crystal & space group & case & method & remark & result \\
\hline
the reaction MoHCp(CO)3* + H* → MoCp(CO)3* + H2* on Mo(110) precovered with 11.4 H per nm² & - & 1.75 nm² cell & harmonic transition-state theory on r2SCAN+rVV10//rev-vdW-DF2 & the same calculation in rev-vdW-DF2 missed its lab check on clean surfaces' barriers; it may split as it lands; the barrier may be far too high, as the path may not begin at the reactant's lowest pose; only an estimate, as no saddle converged; may be too fast, as any rise to the separated fragments isn't counted & log10 of the forward rate coefficient in s⁻¹ per surface site at 200 °C, for unit coverages of the reactants 1.9; log10 of the forward rate coefficient in s⁻¹ per surface site at 300 °C, for unit coverages of the reactants 3.7; log10 of the forward rate coefficient in s⁻¹ per surface site at 400 °C, for unit coverages of the reactants 4.9 \\
Hf & P63/mmc & Mo migration by the vacancy mechanism, on Hf's site, paired with a vacancy of Hf & DFT (r2SCAN) & - & magnetic moment of Mo in the lowest-energy state 0 μ_B; defect-induced volume change upon relaxation, lowest-energy state -15.6 Å^3; shortest Mo-Hf distance in the lowest-energy state 2.85 Å \\
C & Fd-3m, no. 227 & substitutional aluminum atom paired with a substitutional nitrogen atom, charge -1, spin 1/2, about Cs symmetry, nucleus: C with 3 C at 1.49 to 1.50 Å, with the most spin & hybrid DFT (HSE06) & - & ¹³C isotropic hyperfine parameter a_iso 193 MHz; dipolar ¹³C hyperfine coupling constant T (A∥ = a_iso + 2T) 63.0 MHz; Voronoi spin population of the atom 0.532 electrons; s-projected spin magnetization within the atom's PAW sphere 0.037 electrons; local p-channel spin population (PAW-sphere projection) 0.343 electrons \\
Ta-site Re in amorphous Ni50Ta50 & - & mean value over the sites sampled & DFT (r2SCAN) & not checked against measurements; a learned potential made the glass; only 2 sites gave a value & substitution energy with bulk Re and bulk Ta as reference states -0.24 eV \\
H-terminated Si(111) with 5.2 H per nm² replaced by Br & - & one impact of a neutral 25 eV Ar atom, normal incidence, b(Br) = 0.73 Å and b(Si) = 0.72 Å, with Br 2.2 Å above the top and Si at it, T_s = 0 K, taken at maximum projectile force & r2SCAN+rVV10 on r2SCAN geometries & not checked against measurements; one trajectory, not a mean & potential energy referenced to the undisturbed surface and a distant projectile 14.69 eV \\
uncovered TaC(100) substrate & - & recoil ejection of Ta from the surface, tantalum at a depth of 0.18 Å from the slab's highest atom, attached through 5 Ta–C bonds, recoiling perpendicularly outward, 0 K, 0.79 nm² cell & r2SCAN+rVV10 on r2SCAN geometries & not checked against measurements & E_removal (neutral Ta to infinite separation, unrelaxed) 13.28 eV \\
product-complex minimum on the gas-phase potential energy surface for the protolysis MoH(O)2Cl + H2 → MoH2(O)2 + HCl & - & spin multiplicity 1 & ωB97M-V//ωB97X-D3(BJ) & not checked against measurements & 298 K enthalpy referenced to the isolated reactants 107.1 kJ mol⁻¹ \\
monoclinic HfO2 & - & lanthanum at the hafnium position paired with the copper interstitial, charge +1, spin 1/2, about C1 symmetry, nucleus: Hf with 7 O at 2.06 to 2.21 Å and 1 Cu at 2.56 Å, 2.56 Å from the atom with the most spin & hybrid DFT (HSE06) & - & Voronoi spin population of the atom -0.005 electrons; d-orbital spin population in the atom's PAW sphere -0.004 electrons \\
gaseous SnCl4(SMe2) & - & name: tetrachloro(dimethyl sulfide)tin & G0W0@ωB97X-D3(BJ)//ωB97X-D3(BJ) & not checked against measurements & electron binding energy of occupied level 14, numbered downward from the highest with degenerate levels taken together 20.9 eV; electron binding energy of occupied level 15, numbered downward from the highest with degenerate levels taken together 23.9 eV; electron binding energy of occupied level 16, numbered downward from the highest with degenerate levels taken together 24.2 eV; electron binding energy of occupied level 17, numbered downward from the highest with degenerate levels taken together 24.8 eV; electron binding energy of occupied level 18, numbered downward from the highest with degenerate levels taken together 25.4 eV; electron binding energy of occupied level 19, numbered downward from the highest with degenerate levels taken together 26.5 eV \\
amorphous Ga-Zn-O with Ga:Zn = 1:2 & - & Zn atom (bonded to 5 O; 2.42 Å from the defect) at an O vacancy holding one H (charge -1; as H on metal; the missing O was bonded to 1 Ga and 3 Zn; nearest metals Zn at 1.7 Å, Ga at 1.9 Å, Zn at 1.9 Å, Zn at 2.0 Å and Zn at 3.5 Å) & HSE06 on r2SCAN geometries & such values missed their lab check; a learned potential made the glass; it may ionize in a larger cell; metals trap two of the electrons, and in HSE06 such forms are almost never as stable as charge +1 & C_Q (e²qQ/h) of ⁶⁷Zn 15.4 MHz \\
hydroxylated (0001) surface of wurtzite-type ZnO, bearing 5.6 bridging OH groups per square nanometre & - & reaction OH* + AcOH → OAc* + H2O (surface group's replacement), 1.08 nm² surface cell & r2SCAN+rVV10 & not checked against measurements; the polar slab has an unscreened field; the product isn't quite the equation's & reaction energy with both reactants and products at infinite separation -0.95 eV; energy change from separated reactants to products still adsorbed on the surface -2.14 eV; desorption energy of the volatile product 1.19 eV \\
HfC & Fm-3m, no. 225 & aluminum diffusion via vacancies, substituting for C, as a complex with a vacant C site & RPBE on r2SCAN geometries & not checked against measurements & E_b(solute–vacancy), with E_b > 0 for attraction 0.09 eV \\
non-crystalline In–Ga–Zn oxide with [In]:[Ga]:[Zn] = 2:3:1 & - & O atom (bonded to 1 In, 1 Ga and 1 Zn; 2.73 Å from the defect) at an O vacancy (charge 0; the missing O was bonded to 3 In; nearest metals In at 1.4 Å, In at 2.1 Å, In at 2.2 Å, Ga at 3.1 Å and Zn at 3.3 Å) & DFT (r2SCAN) & not checked against measurements; a learned potential made the glass; with the core hole its sign may differ & O 1s BE shift (initial state only) vs. mean O BE of the defect-free film -0.33 eV; defect-induced initial-state shift in the O 1s binding energy of the same atom 0.32 eV \\
amorphous In-Zn-O with In:Zn = 1:2 & - & Zn atom (bonded to 4 O; 2.24 Å from the defect) at interstitial H (charge -1; as a hydroxyl; nearest metals Zn at 2.2 Å, Zn at 2.2 Å, Zn at 2.6 Å, In at 2.7 Å and In at 2.9 Å) & DFT (r2SCAN) & such values missed their lab check; a learned potential made the glass; it may ionize in a larger cell; metals trap two of the electrons, and in HSE06 such forms are almost never as stable as charge +1 & C_Q (e²qQ/h) of ⁶⁷Zn 21.8 MHz; η_Q 0.22 \\
atomic H adsorbed on Si-terminated NbSi2(10-12) precovered with 7.8 F per nm² & - & 1.53 nm² cell & rev-vdW-DF2 & the surface itself rearranges; the layer has a lower arrangement that the search missed & net adsorbate charge (Bader partitioning of the electron density) -0.58 e; change in surface work function after adsorption 0.01 eV; largest harmonic frequency of the adsorbed species 1513 1/cm \\
aqueous cleavage of the Hf-O bond of Hf(OH)3-OTi(OH)3 (a cluster model of doped or mixed HfO2) by F⁻ & - & with 3 extra explicit water molecules and 1 M etchant, route where the new group first attaches to the metal & LC-ωPBE-D3(BJ)/SMD//B3LYP-D4 & this method missed its lab check; includes the metal's uptake of water; the metal may hold too few waters; forms with a further bridge, which can be much lower, were left out & relative Gibbs energy of TS1 (Hf-F formation, 25 °C, separated reactants taken as zero) -3.5 kJ mol⁻¹; Gibbs free energy change from the separated reactants to the bond-intact intermediate bearing a new non-water ligand on the metal center at 25 °C -68.5 kJ mol⁻¹; free energy of the second transition state (Hf–O bond breaking) relative to the isolated reactants at 25 °C -7.1 kJ mol⁻¹; ΔG of the product complex vs. separated reactants (25 °C) -41.9 kJ mol⁻¹ \\